DFT results

Q: What does r2SCAN give for the intrinsic stacking fault on (111) in Ru (ruthenium) in Fm-3m, #225 (ε∥ = −2% (biaxial, in-plane, tension positive)) (remark: not checked against measurements)?
A: The planar fault energy is -458 mJ/m².

Task: estimate the LDA on r²SCAN geometries result for the coherent twin boundary on (111) in Si (silicon) in Fd-3m, #227 (hole concentration 2×10²⁰ cm⁻³) (remark: not checked against measurements).
Answer: planar fault energy 5.9 mJ/m²

Q: What does r2SCAN give for the intrinsic stacking fault on (111) in a random zinc-blende In0.75Ga0.25P alloy (without segregation) (remark: this method missed its lab check)?
A: The specific fault energy is 23.6 mJ/m².

Task: estimate the r2SCAN result for the intrinsic SF on (111) in random-alloy ZB GaAs0.25P0.75 (no solute redistribution) (remark: this method missed its lab check).
Answer: specific fault energy 46.3 mJ/m²

Task: estimate the PBEsol on r²SCAN geometries result for the coherent twin boundary on (111) in ZnTe (zinc telluride) in F-43m, #216 (rotational twin, out-of-plane strain of −3%, with the work done against the resulting stress, held constant, included) (remark: not checked against measurements).
Answer: planar fault energy 15.5 mJ/m²

Task: estimate the r2SCAN result for the I2 stacking fault on (0001) in AlN (aluminum nitride) in P63mc, #186 (3% compressive strain normal to the plane, including the work done against the constant normal stress) (remark: not checked against measurements).
Answer: planar fault energy 316 mJ/m²

Q: What does PBEsol on r²SCAN geometries give for the coherent twin boundary on (111) in SiC (silicon carbide) in F-43m, #216 (rotational twin, εxx = εyy = +2% (x, y in the twin plane)) (remark: not checked against measurements)?
A: The planar fault energy is -2.0 mJ/m².

Task: estimate the HSE06 on r²SCAN geometries result for the I1 stacking fault on (0001) in GaN (gallium nitride) in P63mc, #186 (ε∥ = −2% (biaxial, in-plane, tension positive)) (remark: not checked against measurements).
Answer: planar fault energy 29.4 mJ/m²

Task: estimate the PBEsol on r²SCAN geometries result for the intrinsic stacking fault on (111) in Ir (iridium) in Fm-3m, #225 (εxx = εyy = +2%, with x and y in the plane) (remark: not checked against measurements).
Answer: planar fault energy 332 mJ/m²

Q: What does PBEsol on r²SCAN geometries give for the twin lamella three spacings thick on (111) in Ge (germanium) in Fd-3m, #227 (for the two interfaces together) (remark: not checked against measurements)?
A: The planar fault energy is 63.3 mJ/m².

Task: estimate the PBEsol on r²SCAN geometries result for the I2 stacking fault on (0001) in Ti (titanium) in P63/mmc, #194 (normal strain of +3% across the plane (positive = tensile), σ⊥ held at the resulting value and its work included) (remark: not checked against measurements).
Answer: planar fault energy 291 mJ/m²

Task: estimate the LDA on r²SCAN geometries result for the coherent twin boundary on (111) in BAs in F-43m (a rotation twin, with 10×10²⁰ free electrons per cm³) (remark: not checked against measurements).
Answer: planar fault energy 17.6 mJ/m²

Task: estimate the PBEsol on r²SCAN geometries result for the coherent twin boundary on (111) in InP (indium phosphide) in F-43m, #216 (rotation-type twin, free-carrier density 2×10²⁰ h⁺/cm³) (remark: not checked against measurements).
Answer: planar fault energy 9.1 mJ/m²

Q: What does r2SCAN give for the inversion domain boundary of Holt's type on (10-10) in BN in P63mc (remark: not checked against measurements)?
A: The planar fault energy is 5538 mJ/m².

Q: What does LDA on r²SCAN geometries give for the intrinsic stacking fault on (111) in InSb (indium antimonide) in F-43m, #216 (3% compressive strain normal to the plane, including the work done against the constant normal stress) (remark: not checked against measurements)?
A: The planar fault energy is 46.1 mJ/m².

Task: estimate the r2SCAN result for the coherent twin boundary through the anions on (111) in HfN in Fm-3m (remark: not checked against measurements).
Answer: planar fault energy 998 mJ/m²

Task: estimate the r²SCAN with an RPA correction result for the coherent twin boundary on (111) in ZnS (zinc sulfide) in F-43m, #216 (twinned by rotation, polarity preserved) (remark: not checked against measurements).
Answer: planar fault energy 2.8 mJ/m²